First-principles data

When an O atom (bonded to 1 In, 2 Ga and 1 Zn; 3.77 Å from the defect) at an O vacancy holding two H (charge 0; as two H on metals; the missing O was bonded to 3 Ga; nearest metals Ga at 1.6 Å, Ga at 2.1 Å, Ga at 2.8 Å, Ga at 2.9 Å and Zn at 3.3 Å) in amorphous InGaZnO4 (cooled at 3 K/ps) is calculated with LAK on r2SCAN geometries (remark: such values missed their lab check; a learned potential made the glass; includes a lasting rearrangement of the glass), the C_Q(¹⁷O) is -2.45 MHz.
We ran HSE06 on r2SCAN geometries on an O atom (bonded to 2 In and 1 Ga; 2.68 Å from the defect) at an O vacancy (charge 0; the missing O was bonded to 1 In, 1 Ga and 2 Zn; nearest metals In at 1.5 Å, Ga at 1.8 Å, Zn at 1.8 Å, Zn at 2.8 Å and Ga at 3.7 Å) in In-Ga-Zn oxide (amorphous, 2:1:1 metal atomic ratio) (remark: such values missed their lab check; a learned potential made the glass) and found that its C_Q(¹⁷O) is 4.32 MHz.
We ran HSE06 on r2SCAN geometries on an O atom (bonded to 2 In, 1 Ga and 1 Zn; 2.69 Å from the defect) at interstitial H (charge -1; as H on metal; nearest metals Zn at 1.7 Å, In at 2.0 Å, In at 3.0 Å, Zn at 3.1 Å and In at 3.5 Å) in In-Ga-Zn oxide (amorphous, 5:1:3 metal atomic ratio) (remark: such values missed their lab check; a learned potential made the glass; usually not the lowest form at this charge; the sign means little, as η is near 1) and found that its C_Q(¹⁷O) is 2.55 MHz.
We ran r2SCAN on an O atom (bonded to 1 Ga and 2 Zn; 3.83 Å from the defect) at an O vacancy holding two H (charge +2; as one H on metal and a hydroxyl; the missing O was bonded to 2 Ga and 1 Zn; nearest metals Ga at 1.4 Å, Zn at 1.9 Å, Ga at 2.3 Å, Zn at 3.6 Å and Zn at 3.6 Å) in amorphous GaZnO_x (Ga/Zn = 1/5) (remark: such values missed their lab check; a learned potential made the glass; includes a lasting rearrangement of the glass) and found that its C_Q(¹⁷O) is 5.09 MHz and its EFG tensor asymmetry is 0.24.